Calculated properties

## tetragonal ordered Zr<sub>2</sub>As<sub>0.75</sub>P<sub>0.25</sub> (I4mm)
MACE-MPA-0 (machine-learned potential) results
volume per atom: 18.9 Å³ per atom

## Fr2KLuI6 (Fm-3m)
r²SCAN results
average high-frequency dielectric constant: 3.152
static refractive index n(0) averaged over directions: 1.775
birefringence Δn (n<sub>e</sub> − n<sub>o</sub>): 0.000

## rhombohedral intermetallic Ta<sub>2</sub>W<sub>4</sub>Mo (R-3m)
HSE results
elastic tensor component C<sub>33</sub>: 416.0 GPa
elastic tensor component C<sub>44</sub>: 157.5 GPa
Poisson's ratio from the Hill-averaged bulk and shear moduli: 0.298
longitudinal wave velocity of the polycrystalline aggregate: 5.188 km/s
aggregate shear-wave velocity V<sub>S</sub>: 2.783 km/s
Debye temperature from elastic constants: 365.0 K

## trigonal ordered In<sub>0.75</sub>Al<sub>0.25</sub>As<sub>0.5</sub>Sb<sub>0.5</sub> (P3m1), external pressure of 6 GPa
MACE-MPA-0+D3(BJ) (machine-learned potential) results
lowest zone-center optical phonon frequency (negative if imaginary): 11.53 cm^-1

## Tl2SrPbBr6 (R3)
r²SCAN results
lattice parameter a: 8.141 Å
unit-cell edge length c: 20.39 Å
density: 5.036 g/cc
average nearest-neighbor distance ⟨d<sub>NN</sub>⟩: 3.093 Å

## cubic intermetallic Hf<sub>2</sub>RuCu (Fm-3m), uniaxial [110] strain of +1.6%, laterally clamped
HSE results
lowest zone-center optical phonon frequency (negative if imaginary): 107.8 cm^-1

## tetragonal LaAsO<sub>4</sub> (I4<sub>1</sub>/amd)
WC results
calculated minimum vertical band gap: 4.245 eV

## Sn2SeTe (P4/nmm)
DFT-LDA results
ΔH<sub>f</sub>: -0.37 eV atom⁻¹

## tetragonal intermetallic CaLaRu<sub>2</sub>Sn<sub>2</sub> (P4mm), +1.5% biaxial strain parallel to (001)
PBEsol+DMFT results
max. long-lived d moment (PM state): 0.050 Bohr magnetons
largest instantaneous d-electron local moment: 1.457 Bohr magnetons
QP mass enhancement: 1.079

## tetragonal intermetallic HfTaMg<sub>2</sub> (P4/mmm)
GGA-PBEsol results
bulk modulus B: 90 GPa

## V2RhC (P63/mmc)
r²SCAN results
basal-plane ρ<sub>e</sub>-ph at room temperature: 20.84 μΩ·cm
c-axis electron-phonon resistivity at room temperature: 31.94 μΩ·cm
total EPC strength λ: 0.441
electronic mean free path at room temperature: 4.631 nm

## cubic strontium aluminum oxide SrAl<sub>2</sub>O<sub>4</sub> (Fd-3m)
DFT-LDA results
remark: doubtful: it includes the strain energy of another functional's geometry
ΔH<sub>f</sub>: -3.16 eV atom⁻¹
measured: SrAl2O4 (P21): formation enthalpy = -2340.5 kJ/mol (298 K)

## orthorhombic indium gallium magnesium oxide InGaMgO<sub>4</sub> (Imma)
r²SCAN+D4 results
electron effective mass m*: 0.29 m_e

## trigonal AlB<sub>2</sub>P<sub>3</sub> (P3m1), external pressure of 12 GPa
SOGGA results
remark: without LO-TO splitting
ω<sub>max</sub>(Γ): 795 cm^-1

## monoclinic ScSBr (C2/m)
r²SCAN+D3(BJ) results
lowest zone-center optical phonon frequency (negative if imaginary): 37.92 cm^-1

## Ta2ZrN3 (P63/mmc), on the lattice of Ta2NbN3
r²SCAN results
density of states N(E) averaged over approximately E<sub>F</sub> ± 0.4 eV: 0.326 states/eV per atom

## monoclinic strontium magnesium oxide Sr<sub>5</sub>MgO<sub>6</sub> (C2/m)
PBEsol0 results
calculated minimum vertical band gap: 5.638 eV

## monoclinic intermetallic NbRh (P2/m), external pressure of 3 GPa
r²SCAN results
remark: without LO-TO splitting
ω<sub>max</sub>(Γ): 213 cm^-1

## orthorhombic intermetallic AgCu<sub>5</sub>Sn<sub>2</sub> (Amm2)
MACE-MPA-0 (machine-learned potential) results
volume per atom: 15.3 Å³ per atom

## orthorhombic titanium niobium antimonide Ti<sub>2</sub>NbSb (Ama2)
LAK results
remark: doubtful: it includes the strain energy of another functional's geometry
ΔH<sub>f</sub>: -0.33 eV atom⁻¹

## RbK2LaCl6 (R3), +1.5% uniaxial strain along [0001]
r²SCAN results
static dielectric constant κ: 5.1

## YInS2 (R-3m)
WC results
Debye temperature from elastic constants: 290.1 K

## monoclinic lead platinum oxide (PbPtO₄) (P2/m)
r²SCAN results
volume per atom: 12.3 Å³ per atom

## hexagonal tungsten nitride W<sub>2</sub>N (P6<sub>3</sub>/mmc), +1.5% biaxial strain parallel to (10-10)
DFT-LDA results
density of states N(E) averaged over approximately E<sub>F</sub> ± 0.2 eV: 0.587 states/eV per atom
elastic strain energy: 9.552 meV atom⁻¹
average in-plane stress (tensile positive): 8.673 GPa